Calculated properties

r2SCAN shifted to the HSE06 gap predicts that SrPtO3 (P63mc) has an index of refraction at 589 nm for light polarized perpendicular to the c-axis of 2.12 and a n_c(589 nm) of 2.43.
r2SCAN+rVV10 shifted to the HSE06 gap predicts that (C4N4S4Cl2)(PF6) (C2/c) has an index of refraction at 589 nm for light polarized 5° from the c-axis of 1.67, a refractive index (589 nm, nearly ⊥ bc plane) of 1.53 and a refractive index n_b at 589 nm of 4.02.
r2SCAN shifted to the HSE06 gap + SOC gives TeSeI2 (Cm) an index of refraction at 589 nm for light polarized 53° from the c-axis of 3.37, a refractive index n_b at 589 nm of 3.96 and a refractive index at 589 nm in a direction 30° from the a axis of 5.22.
r2SCAN shifted to the HSE06 gap predicts that RuOF2 (P21/c) has a refractive index at 589 nm for light polarized along a of 2.25, a refractive index n for 589 nm light polarised normal to (001) of 3.24 and a refractive index n_b at 589 nm of 4.18.
r2SCAN+U shifted to the HSE06 gap gives Y2NiMnO6 (YNMO) (C2/m) a refractive index (589 nm, nearly ⊥ bc plane) of 2.43, a refractive index n_b at 589 nm of 2.44 and an index of refraction at 589 nm for light polarized 10° from the c-axis of 2.48.
r2SCAN shifted to the HSE06 gap + SOC predicts that BiF3 (bismuth trifluoride) (Imm2) has a refractive index at 589 nm for light polarized along a of 1.91, a refractive index n_b at 589 nm of 1.88 and a n_c(589 nm) of 1.82. When BiF3 (cubic, Fm-3m) is measured, the refractive index is 1.74 (at 589 nm). When BiF3 (phase not stated) is measured, the refractive index is 1.74 (at 589 nm).
r2SCAN shifted to the HSE06 gap gives Ba2CuZnO4 (P4/mmm) an index of refraction at 589 nm for light polarized perpendicular to the c-axis of 2.58 and a n_c(589 nm) of 2.10.
r2SCAN+rVV10 shifted to the HSE06 gap predicts that La3YSe6 (R-3) has an index of refraction at 589 nm for light polarized perpendicular to the c-axis of 2.61 and a n_c(589 nm) of 2.56.
r2SCAN shifted to the HSE06 gap predicts that Ba3Ga3N5 (C2/c) has a refractive index n for 589 nm light polarised normal to (001) of 2.51, a refractive index at 589 nm for light polarized along a of 2.54 and a refractive index n_b at 589 nm of 2.55.
r2SCAN+U+rVV10 shifted to the HSE06 gap gives CaCo2Cl6 (C2/m) an index of refraction at 589 nm for light polarized 7° from the c-axis of 1.73, a refractive index at 589 nm in a direction 15° from the a axis of 1.75 and an index of refraction at 589 nm along a principal axis tilted 12° from b of 1.75.
r2SCAN+rVV10 shifted to the HSE06 gap gives Cs3AgS2 (R-3c) an index of refraction at 589 nm for light polarized perpendicular to the c-axis of 1.94 and a n_c(589 nm) of 2.12.
r2SCAN shifted to the HSE06 gap gives Ca3C3Se (P1) a refractive index at 589 nm in a direction 29° from the a axis of 2.45, an index of refraction at 589 nm for light polarized 43° from the c-axis of 2.54 and an index of refraction at 589 nm along a principal axis tilted 33° from b of 3.74.